Computed values

- a single Mo adatom at a close-packed step, with Cu in every second site of its edge, of Mo(110): transition-state theory on PBEsol with r2SCAN+rVV10's prefactor (remark: the same calculation in r2SCAN+rVV10 missed its lab check on barriers; the adatom is metastable, as it's lower once it enters or rearranges the surface; the added element's arrangement is assumed) on-terrace surface-diffusion hopping rate per path at 25 °C 7.3 s⁻¹, on-terrace surface-diffusion hopping rate per path at 100 °C 1500 s⁻¹, on-terrace surface-diffusion hopping rate per path at 250 °C 610000 s⁻¹, on-terrace surface-diffusion hopping rate per path at 400 °C 1.7e+07 s⁻¹
- lone copper adatom at an A step on Cu(111) whose edge has antimony in every second site: transition-state theory on r2SCAN+rVV10 (remark: this method missed its lab check on barriers; the adatom is metastable, as it's lower once it enters or rearranges the surface; the added element's arrangement is assumed) on-terrace surface-diffusion hopping rate per path at 25 °C 4.1e+10 s⁻¹, on-terrace surface-diffusion hopping rate per path at 100 °C 8.9e+10 s⁻¹
- isolated Cu adatom at the A-type step (square microfacet) of Rh(111): transition-state theory on r2SCAN+rVV10 with PBEsol's prefactor (remark: this method missed its lab check on barriers; the slab's magnetism may be an artefact; only a scale, as the barrier is under 3 kT) on-terrace surface-diffusion hopping rate per path at 250 °C 1.4e+11 s⁻¹, on-terrace surface-diffusion hopping rate per path at 400 °C 2.5e+11 s⁻¹
- a single Ir adatom at an A step (with a square microfacet), with Cu in every second site of its edge, of Ir(111): transition-state theory on RPBE with r2SCAN+rVV10's prefactor (remark: the same calculation in r2SCAN+rVV10 missed its lab check on barriers; the added element's arrangement is assumed) on-terrace surface-diffusion hopping rate per path at 25 °C 1300 s⁻¹, on-terrace surface-diffusion hopping rate per path at 100 °C 97000 s⁻¹, on-terrace surface-diffusion hopping rate per path at 250 °C 1.4e+07 s⁻¹, on-terrace surface-diffusion hopping rate per path at 400 °C 2.1e+08 s⁻¹
- single Mo adatom at a close-packed step of fcc Co(100): transition-state theory on r2SCAN+rVV10 with RPBE's prefactor (remark: this method missed its lab check on barriers; the adatom is metastable, as it's lower once it enters or rearranges the surface) on-terrace surface-diffusion hopping rate per path at 25 °C 450000 s⁻¹, on-terrace surface-diffusion hopping rate per path at 100 °C 9.9e+06 s⁻¹, on-terrace surface-diffusion hopping rate per path at 250 °C 3.4e+08 s⁻¹, on-terrace surface-diffusion hopping rate per path at 400 °C 2.4e+09 s⁻¹
- isolated Au adatom at the A-type step (square microfacet) of Al(111): transition-state theory on r2SCAN+rVV10 (remark: this method missed its lab check on barriers) on-terrace surface-diffusion hopping rate per path at 25 °C 6.1e+09 s⁻¹, on-terrace surface-diffusion hopping rate per path at 100 °C 1.8e+10 s⁻¹, on-terrace surface-diffusion hopping rate per path at 250 °C 6.4e+10 s⁻¹
- lone Pt adatom at an A-type step edge on the Pt(111) surface: transition-state theory on RPBE with PBEsol's prefactor (remark: the same calculation in r2SCAN+rVV10 missed its lab check on barriers) on-terrace surface-diffusion hopping rate per path at 25 °C 6.5e+07 s⁻¹, on-terrace surface-diffusion hopping rate per path at 100 °C 5.2e+08 s⁻¹, on-terrace surface-diffusion hopping rate per path at 250 °C 5.4e+09 s⁻¹, on-terrace surface-diffusion hopping rate per path at 400 °C 2e+10 s⁻¹
- lone Ru adatom at an A step (square microfacet) of Ru(0001), with Zn at every third step-edge site: transition-state theory on PBEsol (remark: the same calculation in r2SCAN+rVV10 missed its lab check on barriers; the adatom is metastable, as it's lower once it enters or rearranges the surface; the added element's arrangement is assumed) on-terrace surface-diffusion hopping rate per path at 25 °C 0.014 s⁻¹, on-terrace surface-diffusion hopping rate per path at 100 °C 11 s⁻¹, on-terrace surface-diffusion hopping rate per path at 250 °C 21000 s⁻¹, on-terrace surface-diffusion hopping rate per path at 400 °C 1.4e+06 s⁻¹